- Ru₅Ir₆Co intermetallic in Immm, (001) slab, 17.0 Å thin film: PET-OMat-S (machine-learned potential) specific surface energy 3.07 J/m^2
- MoPd₂Ge₃ (molybdenum palladium germanide) in Pmc2₁, (110) slab, 10.0 Å thin film: HSE12s average DOS within approximately ±0.2 eV of the Fermi level 0.354 states/eV per atom
- Hf3Zr3AlBi2 in P-62m, neutral Zr-on-Bi antisite, 27-atom cell, from the pure elements: MACE-MPA-0 (machine-learned potential) energy of formation 2.02 eV
- Sr3Ca3As4P2 in P-62m, Si substituting for P, 1 in 6: r2SCAN lattice parameter a 7.991 angstrom, lattice constant c 6.094 angstrom, mean dopant–nearest-neighbour distance 2.353 angstrom, atomic volume change ΔΩ/Ω0 0.714 %
- CuAlSSe in Cc, (010) surface, 3.8 Å film: HSE06 E_vac − E_CBM 2.98 eV
- HfPo in P63/mmc, (11-20) surface, 7.4 Å film: r2SCAN average DOS within approximately ±0.4 eV of the Fermi level 0.505 states/eV per atom
- YHfB₄ (yttrium hafnium boride) in P3̄m1: PBEsol average DOS within approximately ±0.4 eV of the Fermi level 0.225 states/eV per atom
- Zr₄Au₄AlGa₃ intermetallic in P4̄3m: MACE-MPA-0 (machine-learned potential) modulus of rigidity (Hill average) 36.78 GPa, aggregate Young's modulus Y (VRH) 99.13 GPa, highest zone-center phonon frequency of the computed cell 244.3 cm^-1, ZrAuGa–ZrAuAl mixing energy (F4̄3m endmembers as reference) -0.563 meV/atom, Poisson's ratio from the Hill-averaged bulk and shear moduli 0.348, polycrystalline longitudinal elastic wave velocity vl 4.153 km s⁻¹
- MgMn2Cl6 in C2/m, neutral Mg vacancy, 36-atom cell, from the pure elements: r2SCAN+rVV10 (remark: not the ground state) energy of formation 5.94 eV
- Ti₂VAu intermetallic in P4₂/mmc, tungsten incorporated on the titanium sublattice, 1-in-16 replacement: HSEsol average DOS within approximately ±0.4 eV of the Fermi level 0.701 states/eV per atom
- Zr₄CoAg intermetallic in P4/mcc, (101) slab, 6.2 Å thin film: r2SCAN+rVV10 work function 3.53 eV
- Sr₄Ca₄SiGe₃ in I4mm: PBEsol volume 30.5 Å^3/atom
- Li₂ReBr₆ (lithium rhenium bromide) in P3̄1m: LDA (remark: not the ground state; doubtful: it includes the strain energy of another functional's geometry) ΔHf -1.10 eV atom⁻¹
- GeSi₈C in R3m: PET-MAD-S 1.6 (machine-learned potential) (remark: without LO-TO splitting) highest Γ-point phonon frequency 759 cm^-1
- Na₃Ca₃AlP₄ (sodium calcium aluminum phosphide) in P6₃mc, selenium incorporated on the phosphorus sublattice (4-fold site), 1-in-16 replacement: r2SCAN+rVV10 substitutional energy -0.24 eV
- D022 NbPd₃, cadmium incorporated on the palladium sublattice (site 1 of 2), 1-in-27 replacement: HISS average DOS within approximately ±0.4 eV of the Fermi level 0.346 states/eV per atom
- La₄YSe₅ (lanthanum yttrium selenide) in I4/mmm, (110) slab, 6.0 Å thin film: LDA work function 3.08 eV
- YAlN₂ (yttrium aluminum nitride) in Pna2₁, (010) slab, 10.5 Å thin film: HISS+SOC IP 4.85 eV
- MgGd3O in R-3m, Li substituting for Mg, 1 in 6: PBEsol average DOS within approximately ±0.4 eV of the Fermi level 1.256 states/eV per atom, total spin magnetic moment of the cell 0.081 Bohr magnetons, maximum local spin moment 6.988 Bohr magnetons
- lithium niobite (LiNbO₂) in P6₃/mmc, magnesium incorporated on the niobium sublattice, 1-in-8 replacement: PBEsol (remark: doubtful) substitutional energy 1.97 eV
- In₂Al₆As₆BiSb in Cm: PBEsol+D3 (remark: doubtful: it includes the strain energy of another functional's geometry) InAl₃As₃Sb–InAl₃As₃Bi mixing energy (P3m1 endmembers as reference) 0.177 meV/atom
- LaRhNiSi₂ (lanthanum rhodium nickel silicide) in P4/nmm: PBEsol calculated bandgap energy 0.00 eV
- Zr₂Ni₂Ag intermetallic in P4/mbm, (100) slab, 10.5 Å thin film: r2SCAN+rVV10 work function 3.68 eV
- CuMnSnSe4 in Imma, neutral Cu vacancy, 28-atom cell: PBEsol+DMFT long-time d-shell moment in the paramagnet (maximum over sites) 3.535 Bohr magnetons, maximum instantaneous local moment of a d shell 3.719 Bohr magnetons
- Rh₄Zn₃Sb (rhodium zinc antimonide) in I4/mmm, lead incorporated on the antimony sublattice, 1-in-4 replacement: r2SCAN substitutional energy 1.10 eV
- NbCrP (niobium chromium phosphide) in P31m, arsenic incorporated on the phosphorus sublattice (next to 6 Cr and 3 Nb), 1-in-9 replacement: LDA average DOS within approximately ±0.4 eV of the Fermi level 0.741 states/eV per atom, total spin magnetic moment of the cell 0.001 Bohr magnetons, maximum local spin moment 0.000 Bohr magnetons
- A15 Ta3Au in Pm-3n, Be substituting for Au, 1 in 8: MACE-MPA-0 (machine-learned potential) substitutional energy 0.12 eV
- Ca₃Ag₂F₈ (calcium silver fluoride) in P2/m, (100) slab, 20.0 Å thin film: PET-MAD-S 1.6 (machine-learned potential) specific surface energy 0.40 J/m^2
- Mg5Pt2 in C2/c, (001) surface, 3.7 Å film: HISS (remark: doubtful: it includes the strain energy of another functional's geometry) specific surface energy 1.03 J/m^2
- Nb₄CoAs (niobium cobalt arsenide) in P4/mcc: PBEsol ΔHf -0.34 eV atom⁻¹
- Hf₂Ta₂Se₇Te in Pm, chlorine incorporated on the selenium sublattice (site 5 of 7), 1-in-14 replacement: r2SCAN+D3(BJ) average DOS within approximately ±0.4 eV of the Fermi level 0.411 states/eV per atom
- Cs₃IrF₆ (cesium iridium fluoride) in C2/m, (010) slab, 6.4 Å thin film: r2SCAN calculated bandgap energy 2.55 eV